Simulation summary

Formula & Space group & Case & Functional & Remark & Result & expt. \\
\hline
lithium magnesium vanadium oxide (LiMgVO$_{4}$) & Cmcm & - & DFT (r2SCAN) & - & calculated density 3.24 g/cc; energy relative to the most stable decomposition products -5 meV atom⁻¹; energy of cohesion 5.50 eV/atom & - \\
antifluorite Rb2Se & Fm-3m & (111) surface & DFT (r2SCAN) & - & E$_{vac}$ − E$_{VBM}$ 3.15 eV & - \\
intermetallic Y$_{3}$ZnIn$_{2}$ & P4/mmm & - & DFT-PBEsol & - & modulus of rigidity 36 GPa; Young's modulus of elasticity 92 GPa & - \\
intermetallic La$_{4}$In(121) & I4/m & - & DFT (r2SCAN) & - & γ$_{surf}$ 0.75 J/m2 & - \\
CaLaCrTiO$_{6}$ & Pc & - & r2SCAN+U & - & net magnetization 0.00 μB/atom & - \\
BaMnGaF7 & C2/c & - & r2SCAN+U & - & calculated min. direct gap 4.19 eV & - \\
intermetallic NiRh$_{6}$Ga$_{5}$ & Immm & - & DFT (r2SCAN) & - & largest site-resolved magnetic moment 1.04 μ_B; spontaneous magnetization 0.00 T; Fermi-level spin polarization magnitude 0.00 %; lowest energy among non-FM spin configurations, referenced to FM -5 meV per magnetic atom & - \\
FeAlF5 & Immm & - & PBEsol+DMFT at 600 K, paramagnetic & - & max. local √⟨m_z²⟩ (DMFT) 3.94 μ_B; largest long-lived local moment of the paramagnet along a single axis from dynamical mean-field theory 3.93 μ_B; PM-phase electronic gap within DMFT 5.0 eV & - \\
ecandrewsite (zinc metatitanate) & - & - & hybrid DFT (HSE06) & - & calculated min. direct gap 4.88 eV; calculated density 5.19 g/cc; energy relative to the most stable decomposition products 25 meV atom⁻¹ & band gap = 3.06 eV, density = 5.12 g/cm³ (298 K) \\
intermetallic LaNiCd & P-62m & - & DFT-PBEsol & - & net magnetization 0.00 μB/atom & - \\
O1-nickel dioxide & P-3m1 & - & r2SCAN+U+rVV10 & - & calculated min. direct gap 1.68 eV & - \\
barium molybdenum fluoride (BaMoF$_{7}$) & P2$_{1}$/c & - & r2SCAN+U & the magnetic order is undecided & largest site-resolved magnetic moment 0.52 μ_B; spontaneous magnetization 0.08 T; lowest energy among non-FM spin configurations, referenced to FM 0.0 meV per magnetic atom & - \\
Mo2Mn3Si & P63/mmc & - & DFT (r2SCAN) & - & calculated density 8.21 g/cc; energy relative to the most stable decomposition products 56 meV atom⁻¹; energy of cohesion 4.42 eV/atom; total density of states (TDOS) at E$_{F}$ 0.75 per eV per atom & - \\
intermetallic TiCr$_{2}$Ni$_{9}$ & I4/mmm & - & DFT (r2SCAN) & - & bulk modulus B$_{0}$ 197 GPa & - \\
NiRhGe2 & Pmc21 & - & DFT (r2SCAN) & - & modulus of rigidity 69 GPa; Young's modulus of elasticity 182 GPa & - \\
calcium pyrotantalate & P2$_{1}$ & - & an optimally tuned hybrid with spin-orbit coupling & - & calculated band gap 5.69 eV & - \\